First-principles data

At the PBEsol level, Ti₃Si (space group Pm-3n) (remark: without LO-TO splitting) shows a top zone-centre optical mode of 319 cm⁻¹.

According to HSE06, Tl₃VSe₄ (space group I-43m) has a computed band-gap energy of 2.43 eV.